DFT results

Task: estimate the DFT-PBEsol result for O<sub>4</sub>SZn [F-43m] (at 6 GPa).
Answer: frequency of the lowest Γ-point optical mode (negative values denote imaginary frequencies) -177.8 cm-1

Task: estimate the DFT-PBE result for HgTe [P3<sub>2</sub>21] (-2% biaxial strain in the (0001) plane).
Answer: frequency of the lowest Γ-point optical mode (negative values denote imaginary frequencies) 16.04 cm-1

Task: estimate the PET-OMat-S (machine-learned potential) result for Al<sub>3</sub>Mg [Cmmm].
Answer: frequency of the lowest Γ-point optical mode (negative values denote imaginary frequencies) 91.31 cm-1

Q: What does MACE-MPA-0 (machine-learned potential) give for AlGaN<sub>3</sub>Sc [I4mm]?
A: The frequency of the lowest Γ-point optical mode (negative values denote imaginary frequencies) is -107.5 cm-1.